Calculated properties

With r2SCAN+rVV10//rev-vdW-DF2, we obtain for the reaction Al(N(CH3)2)(hfac)* → Al(hfac)* + N(CH3)2* on Al-terminated θ-CuAl2(001) (hfac: hexafluoroacetylacetonate) (remark: this method puts whole depositions too far uphill) a ΔE_rxn (species adsorbed separately) of 0.77 eV.

With optB88-vdW//rev-vdW-DF2, we obtain for Ru(C6H6)(chd) adsorbed on Ru(0001) (chd: 1,3-cyclohexadiene) (remark: the same calculation in rev-vdW-DF2 missed its lab check) an energy of adsorption (negative = exothermic) of -1.65 eV and a formation energy (reference species: Ru(s), CH4(g), H2(g)) of 12.08 eV.

Calculations on gaseous Zn(CH2SiMe3)Cl (name: chloro(trimethylsilylmethyl)zinc) with r2SCAN-D4//ωB97X-D3(BJ) (remark: this method's mean absolute error is over its lab check's limit) yield a vertical ionization potential of 9.46 eV.

With DFT-r2SCAN, we obtain for H_i–N_O in IGZO (No. 10) (row-ordered Ga/Zn, charge state 0, at the O site coordinated by 2 Ga (1.90 Å) and 2 Zn (1.99–2.34 Å)) (remark: such values missed their lab check) an initial-state chemical shift of the oxygen 1s binding energy for one atom 2.4 Å from the centre of the defect, referenced to the perfect lattice of -0.08 eV, an initial-state O 1s core-level shift (CLS) in binding energy vs. pristine bulk, mean over 2 atoms 2.5 Å from the defect centre of -0.14 eV, an initial-state chemical shift of the oxygen 1s binding energy for one atom 3.2 Å from the centre of the defect, referenced to the perfect lattice of 0.01 eV, an initial-state chemical shift of the oxygen 1s binding energy for one atom 3.3 Å from the centre of the defect, referenced to the perfect lattice of 0.02 eV, an initial-state O 1s core-level binding energy shift relative to the pristine crystal, averaged over 3 atoms at 3.4 Å from the defect center (lower value of 2 inequivalent site types at that distance) of 0.00 eV and an O 1s BE shift vs. defect-free bulk in the initial-state approximation (single atom 3.4 Å from the defect centre, higher-valued of 2 environments at this distance) of 0.05 eV.

With PBEsol on rescaled r2SCAN geometries, we obtain for a single O atom inserted into amorphous Ta4N5 (in one cell, at the highest saddle of the easiest endless path, with nearby atoms Ta 1.99, Ta 2.04, Ta 2.18, Ta 2.34 Å away, without zero-point energy) (remark: not checked against measurements; a lower path may have been missed; for H in metallic glasses such barriers are mostly above the measured ones; a learned potential made the glass) an E_a,perm (per atom, vs. triplet O2 gas) of -0.46 eV.

With r2SCAN+rVV10, we obtain for the band of the Hf-N stretch of N bonded to two C and Hf (mixed with the rock of CH3 bonded to N; the 2nd highest in wavenumber of 3 such; one mode per cell) at the reacting site after the step O-H* + Hf(NEtMe)4 → O-Hf(NEtMe)3* + HNEtMe on hydroxylated (101) face of α-cristobalite SiO2 with 4.9 OH nm⁻² present as single silanols (A_cell = 1.6 nm²) (remark: such values missed their lab check in r2SCAN+rVV10; the product may have lower forms) a harmonic frequency of 519 cm-1 and a harmonic frequency with H replaced by D of 466 cm-1.

Calculations on an In atom (neighbours O at 2.08, 2.08, 2.16 and 2.29 Å; H at 1.81 Å; nearest metal In at 2.99 Å; 1.81 Å from the defect) at an O vacancy holding one H (charge 0; as H on metal; the missing O was bonded to 3 In; nearest metals In at 1.7 Å, Zn at 2.4 Å, In at 2.5 Å, Zn at 2.5 Å and Zn at 3.2 Å) in amorphous In-Zn-O with In:Zn = 2:1 with LAK on r2SCAN geometries (remark: not checked against measurements; a learned potential made the glass; the structure isn't a minimum in HSE06; it may ionize in a larger cell; the isotropic part lacks core polarization; this form is never the stable one in HSE06) yield a ¹¹⁵In isotropic hyperfine coupling constant of -167 MHz, a smallest-magnitude principal value of the ¹¹⁵In hyperfine tensor of -148 MHz, a middle eigenvalue of the In-115 hyperfine matrix (ordered by magnitude) of -174 MHz and a ¹¹⁵In hyperfine coupling tensor principal component (largest in magnitude) of -179 MHz.

Calculations on a gain peak (mostly the antisymmetric C-H stretch of CH3 bonded to C) in the infrared difference spectrum (after less before, reacting groups only, field normal to the surface, 20 cm-1 line width) of the step OH* + EtSH → SEt* + H2O on OH-covered monoclinic HfO2(-111) (2.3 terminal OH nm⁻², 2.3 bridging OH nm⁻²) (A_cell = 1.3 nm²) with r2SCAN+rVV10 (remark: such values missed their lab check in r2SCAN+rVV10; the product may have lower forms) yield a harmonic frequency of 3081 cm-1.

Calculations on the reaction Mo((CH3)3CN)2(N(CH3)2)2* → Mo((CH3)3CN)2(N(CH3)2)* + N(CH3)2* on Mo(110) precovered with 4.6 NH per nm² (lateral cell area: 1.75 nm²) with harmonic transition-state theory on optB88-vdW//rev-vdW-DF2 (remark: the same calculation in rev-vdW-DF2 missed its lab check on clean surfaces' barriers; may be too fast, as any rise to the separated fragments isn't counted) yield a log10(k_1/s⁻¹), forward step, T = 200 °C of 9.6, a log10(k_1/s⁻¹), forward step, T = 300 °C of 10.2, a log10(k_1/s⁻¹), forward step, T = 400 °C of 10.6 and a log10(reaction probability per collision from the gas) at 300 °C, site blocking by the layer ignored of 0.0.

Calculations on WY3B7 (No. 63) (r2SCAN-relaxed structure, a < c < b) with LAK yield an average carrier speed at the Fermi level of 3.52 ×10⁵ m/s.

With DD-RSH-CAM, we obtain for the point defect Nb_Zr in monoclinic zirconia (No. 14) (remark: this method missed its lab check on levels) a zero-phonon line for hole capture in charge state 0 of 4.38 eV, a d_FC (hole capture, initial charge state 0) of 1.00 eV, a ⟨ħω⟩ (h⁺ capture, initial q = 0) of 81 meV, a lower limit of the Huang-Rhys parameter for hole capture at q = 0 of 12.5, a classical nonradiative hole-trapping barrier (defect charge 0 before capture) of 2.84 eV and an emission maximum assuming radiative hole capture by a center of charge 0 of 3.38 eV.

Calculations on non-polar orthorhombic (Pbcn) HfO2 with Y on 6.25% of the cation sites, compensating vacancies on 1.56% of the O sites and uncompensated vacancies on 1.56% of the O sites (zero stress, one Hf30Y2O62 special quasirandom structure (SQS)) with r2SCAN+rVV10 (remark: an electronic state is unsure) yield an effective coordination number around Y of 5.4, a mean bond length around Y of 2.232 Å, an effective coordination number around Hf of 5.7, a mean bond length around Hf of 2.076 Å, an effective coordination number around O of 2.9 and a mean bond length around O of 2.082 Å.

With optB88-vdW//rev-vdW-DF2, we obtain for the surface reaction MoO2Cl2* + SiCl3* ⟶ MoO2Cl* + SiCl4* on the Si-terminated Mo3Si(110) slab (remark: the same calculation in rev-vdW-DF2 missed its lab check) an activation barrier with respect to the separately adsorbed reactants of 1.39 eV.

With LC-ωPBE-D3(BJ)/SMD//B3LYP-D4, we obtain for aqueous Si-N scission with OH⁻ as the etching species (Si(NH2)3-NHSi(CH3)3 cluster for SiCN) (1 M etchant, 3 more waters treated explicitly, associative channel) (remark: this method missed its lab check; the change with temperature is unreliable; ωB97M-V's Si-N barriers are far below those from measured etch rates) a lg(k/s⁻¹) per bond from Eyring theory at 80 °C and c(etchant) = 1 mol/L of -0.4.

With PBE0-D3(BJ)//ωB97X-D3(BJ), we obtain for the gas-phase reaction HfCpCl3 + Si(NH2)3 → HfCpCl2 + SiCl(NH2)3 (second reactant: a molecular model of a K centre, which is a threefold Si with an unpaired electron; surface modeled: silicon nitride) (remark: not checked against measurements; strong spin-orbit coupling is left out) a H(products) − H(reactants) at 298 K of -8.7 kJ mol⁻¹.

With LAK on r2SCAN geometries, we obtain for an In atom (neighbours O at 2.06, 2.08, 2.12, 2.14 and 2.32 Å; nearest metal In at 3.24 Å; 4.77 Å from the defect) at an O vacancy (charge +1; the missing O was bonded to 2 Ga and 1 Zn; nearest metals Ga at 1.7 Å, Ga at 1.7 Å, Zn at 2.6 Å, Ga at 3.3 Å and Zn at 3.5 Å) in amorphous InGaZnO_x (In/Ga/Zn molar ratio 1/3/2) (remark: a learned potential made the glass; this form is never the stable one in HSE06) a s-projected atomic spin population (PAW sphere) of 0.002 electrons, an atomic p spin population (PAW sphere) of 0.003 electrons and a net spin of d character in the atom's projector augmented-wave sphere of 0.001 electrons.